Simulation summary

Ta substituting for Nb in NbS [P-6m2] (25% Ta) was studied in r2SCAN, where its density of states within about 0.4 eV of the Fermi energy equals 0.573 states/eV per atom.